Relaxed structures from a DFT study of Mn substituting for Si at the (101) twin boundary in C54 TiSi2

They can include metastable forms and reference structures, such as a clean host or a free molecule. Learned potentials proposed many of the starting structures, and made any amorphous part.

A bicrystal and its third vector (MnSi111Ti56, net moment 3.4 μB), relaxed in r2SCAN:
168
Lattice="8.228 4.885 0 -8.228 4.885 0 0 0 28.9962" pbc="T T T"
Si 2.457 2.668 0
Ti -3.07 2.873 0
Si -0.412 2.875 0
Si -6.573 5.109 0
Si 1.653 5.111 0
Si -3.704 5.317 0
Ti -1.046 5.315 0
Si 4.525 5.317 0
Ti 7.183 5.315 0
Si 2.458 7.553 0
Ti -3.069 7.757 0
Si -0.41 7.759 0
Ti 1.037 1.699 1.982
Ti -5.153 4.142 1.983
Si 0.288 4.14 2.041
Ti 3.075 4.142 1.982
Si -4.403 6.582 2.041
Ti 1.038 6.585 1.984
Si 3.825 6.582 2.041
Si 0.289 9.025 2.042
Si -1.758 1.708 2.069
Si -2.357 4.151 2.07
Si 5.87 4.151 2.07
Si -1.758 6.593 2.07
Si -0.309 0.543 4.137
Si -3.807 2.984 4.136
Ti -1.031 2.982 4.134
Si 1.757 2.956 4.101
Si 4.421 2.985 4.135
Si -5.872 5.398 4.102
Ti -3.084 5.424 4.134
Si -0.307 5.427 4.137
Si 2.356 5.398 4.101
Ti 5.144 5.425 4.134
Si 1.756 7.84 4.102
Ti -1.031 7.868 4.135
Si -2.365 1.818 6.212
Si 0.309 1.807 6.205
Si -4.425 4.247 6.204
Ti 1.029 4.247 6.184
Si 3.804 4.247 6.205
Si -1.751 4.262 6.211
Si 6.478 4.262 6.212
Ti -5.143 6.688 6.182
Si -2.365 6.704 6.209
Si 0.31 6.691 6.206
Ti 3.084 6.686 6.185
Ti 1.027 9.131 6.183
Ti -1.029 0.649 8.298
Ti -3.086 3.082 8.298
Si -0.311 3.088 8.285
Si 2.365 3.079 8.272
Ti 5.14 3.088 8.292
Si -6.477 5.519 8.27
Si -3.804 5.527 8.276
Ti -1.028 5.529 8.294
Si 1.745 5.517 8.273
Si 4.421 5.527 8.282
Si -0.311 7.975 8.28
Si 2.364 7.958 8.271
Ti 1.035 1.918 10.347
Ti -5.143 4.347 10.348
Si -1.756 1.93 10.392
Ti 3.086 4.343 10.368
Si -2.361 4.366 10.372
Si 0.308 4.355 10.359
Si 5.865 4.368 10.38
Si -4.417 6.788 10.355
Si -1.766 6.81 10.364
Ti 1.026 6.797 10.354
Si 3.808 6.785 10.36
Si 0.305 9.243 10.354
Si 1.754 3.186 12.427
Si -5.871 5.62 12.408
Si 2.344 5.62 12.428
Ti -1.013 8.113 12.42
Si 1.759 8.064 12.426
Si -0.291 0.775 12.458
Si -3.814 3.18 12.46
Ti -1.052 3.206 12.525
Si 4.43 3.154 12.466
Ti -3.096 5.604 12.453
Ti 5.156 5.622 12.518
Si -0.347 5.665 12.472
Si 0.391 2.034 14.498
Ti 3.022 2.003 14.498
Si -2.445 2.209 14.498
Si 3.684 4.446 14.498
Ti -7.16 4.476 14.498
Si -4.493 4.472 14.498
Ti 1.043 4.477 14.498
Si -1.694 4.742 14.498
Si 6.667 4.671 14.498
Si 0.31 6.936 14.498
Ti 3.055 6.899 14.498
Mn -2.435 7.228 14.498
Si -0.291 0.774 16.538
Si -3.814 3.179 16.536
Ti -1.052 3.206 16.471
Si 4.429 3.154 16.53
Ti -3.096 5.604 16.543
Ti 5.156 5.621 16.477
Si -0.347 5.665 16.524
Si 1.754 3.186 16.569
Si -5.87 5.62 16.588
Si 2.344 5.62 16.568
Ti -1.013 8.113 16.576
Si 1.759 8.064 16.57
Si -1.756 1.929 18.604
Ti 1.035 1.918 18.649
Ti -5.143 4.347 18.648
Ti 3.086 4.344 18.628
Si -2.361 4.365 18.624
Si 0.308 4.356 18.637
Si 5.865 4.368 18.616
Si -4.417 6.788 18.641
Si -1.766 6.809 18.632
Ti 1.026 6.797 18.642
Si 3.808 6.785 18.636
Si 0.306 9.243 18.642
Ti -1.029 0.649 20.698
Ti -3.086 3.082 20.698
Si -0.311 3.087 20.711
Si 2.365 3.079 20.724
Ti 5.14 3.088 20.704
Si -6.477 5.519 20.726
Si -3.804 5.526 20.72
Ti -1.029 5.528 20.702
Si 1.745 5.518 20.723
Si 4.421 5.527 20.714
Si -0.31 7.975 20.716
Si 2.364 7.958 20.725
Si -2.365 1.818 22.784
Si 0.309 1.807 22.791
Si -4.426 4.247 22.792
Ti 1.029 4.247 22.812
Si 3.805 4.247 22.791
Si -1.75 4.261 22.786
Si 6.479 4.261 22.784
Ti -5.143 6.689 22.814
Si -2.365 6.704 22.787
Si 0.31 6.692 22.79
Ti 3.084 6.687 22.811
Ti 1.027 9.132 22.813
Si -0.309 0.542 24.859
Si -3.807 2.984 24.86
Ti -1.031 2.981 24.862
Si 1.757 2.956 24.895
Si 4.421 2.984 24.861
Si -5.872 5.399 24.895
Ti -3.084 5.424 24.862
Si -0.307 5.427 24.86
Si 2.356 5.398 24.895
Ti 5.144 5.425 24.862
Si 1.756 7.841 24.894
Ti -1.031 7.867 24.862
Si -1.757 1.708 26.927
Si -2.358 4.151 26.926
Si 5.869 4.151 26.926
Si -1.757 6.593 26.926
Ti 1.037 1.699 27.014
Ti -5.153 4.142 27.013
Si 0.288 4.14 26.956
Ti 3.075 4.142 27.015
Si -4.404 6.582 26.956
Ti 1.038 6.585 27.013
Si 3.825 6.582 26.955
Si 0.289 9.025 26.955

A bicrystal and its third vector (MnSi55Ti28, net moment 3.3 μB), relaxed in r2SCAN:
84
Lattice="8.228 0 0.0002 0 4.885 0 0.0006 0 29.0114" pbc="T T T"
Si 1.658 0.215 0.001
Si 4.527 0.426 0.002
Ti 7.185 0.424 0.001
Si 2.459 2.658 0.001
Ti 5.162 2.867 0.002
Si 7.82 2.868 0.001
Ti 1.04 1.695 1.98
Si 3.828 1.692 2.04
Si 0.291 4.134 2.04
Ti 3.08 4.137 1.98
Si 6.472 1.702 2.068
Si 5.876 4.145 2.069
Si 2.357 0.51 4.097
Ti 5.147 0.535 4.129
Si 7.926 0.538 4.134
Si 1.762 2.952 4.098
Si 4.423 2.98 4.132
Ti 7.2 2.978 4.13
Si 0.312 1.806 6.2
Ti 3.088 1.799 6.18
Si 5.867 1.813 6.202
Ti 1.031 4.246 6.18
Si 3.807 4.243 6.197
Si 6.481 4.256 6.203
Si 1.752 0.638 8.266
Si 4.423 0.636 8.27
Ti 7.203 0.645 8.284
Si 2.366 3.081 8.265
Ti 5.142 3.079 8.284
Si 7.922 3.088 8.278
Ti 1.032 1.919 10.347
Si 3.811 1.892 10.355
Si 6.466 1.919 10.363
Ti 3.094 4.336 10.363
Si 0.308 4.362 10.355
Si 5.867 4.357 10.357
Si 2.346 0.729 12.414
Si 1.759 3.182 12.432
Ti 7.21 3.248 12.425
Ti 5.136 0.698 12.465
Si 7.887 0.804 12.468
Si 4.438 3.131 12.47
Ti 3.008 1.992 14.507
Si 0.29 2.065 14.507
Mn 5.813 2.355 14.507
Ti 1.059 4.487 14.507
Si 3.721 4.45 14.507
Si 6.627 4.768 14.507
Ti 5.136 0.698 16.549
Si 7.887 0.804 16.547
Si 4.439 3.131 16.545
Si 2.346 0.729 16.6
Si 1.759 3.182 16.583
Ti 7.21 3.248 16.589
Ti 1.032 1.919 18.668
Si 3.811 1.892 18.66
Si 6.466 1.92 18.651
Ti 3.094 4.336 18.651
Si 0.309 4.362 18.659
Si 5.867 4.357 18.657
Si 1.752 0.638 20.748
Si 4.423 0.636 20.745
Ti 7.203 0.645 20.73
Si 2.366 3.081 20.749
Ti 5.142 3.079 20.73
Si 7.922 3.088 20.737
Si 0.312 1.806 22.814
Ti 3.089 1.799 22.834
Si 5.867 1.813 22.812
Ti 1.032 4.246 22.834
Si 3.807 4.243 22.817
Si 6.482 4.257 22.811
Si 2.357 0.51 24.917
Ti 5.147 0.535 24.885
Si 7.926 0.538 24.88
Si 1.763 2.952 24.916
Si 4.423 2.98 24.883
Ti 7.2 2.978 24.884
Si 6.473 1.702 26.946
Si 5.876 4.145 26.945
Ti 1.04 1.695 27.035
Si 3.829 1.691 26.974
Si 0.291 4.134 26.973
Ti 3.081 4.137 27.035
